Simulation summary

compound	case	functional	remark	result
Si DB backed by three O atoms near the Si₀.₇₅Ge₀.₂₅(110)/SiO₂ interface, Si₀.₇₅Ge₀.₂₅ strained to Si	4.3 Å into the amorphous SiO2 from interface 2, total charge 0, reaction: Si-H + NH3 → Si-NH2 + H2	r²SCAN+rVV10	one path at one site in one model; an end point may not be fully relaxed; may include a change elsewhere in the stack; more than one step, with one saddle converged; not checked against measurements	energy of the transition state relative to the neutral passivated site alone and NH3 in the gas 1.26 eV
single S-for-Ti substitution in the top atomic plane of the Si/Ti-terminated C54-TiSi₂(131) slab	sulfur atom shifts off its nominal site on relaxing, crystal axes a < b < c	BEEF-vdW on rescaled rev-vdW-DF2 geometries	the same calculation in rev-vdW-DF2 missed its lab check on pure metals; metastable, as the impurity lies lower away from the site	substitution energy (S taken from gaseous H2S minus H2, Ti returned to solid Ti) 0.59 eV; segregation energy (from the like site 4.6 Å deep, negative if this site is favored) -3.16 eV
w-AlN	pair made of Be replacing Al and Be replacing Al, charge -1, spin 1/2, about Cs symmetry, nucleus: N with 4 Al at 1.88 to 1.91 Å, 2.89 Å from the atom with the most spin, mean of 2 alike	HSE06 hybrid DFT	-	isotropic ¹⁴N hyperfine coupling a 3.44 MHz; axial ¹⁴N hyperfine coupling b (A∥ = a + 2b) 1.84 MHz; quadrupole coupling eQVzz/h of ¹⁴N 0.11 MHz; field-gradient asymmetry η 0.41; net spin on the atom (in its Voronoi cell) 0.031 electrons; net s spin on the atom (in its PAW sphere) 0.002 electrons
α-cristobalite SiO₂(101) with a single-silanol density of 4.9 nm⁻²	band of the symmetric Si-O stretch of O bonded to two Si (mixed with the Si-C stretch of CH2 bonded to C and Si; skeletal bend at Si bonded to C and three O; one mode per cell) at the reacting site after the step O-H* + Si(nPr)(OMe)3 → O-Si(nPr)(OMe)2* + MeOH, cell covering 1.6 square nanometres	r²SCAN+rVV10	not checked against measurements; the product may have lower forms; less sure, as it couples to atoms that were held	infrared intensity (per cell, field normal to the surface) 2.6 km/mol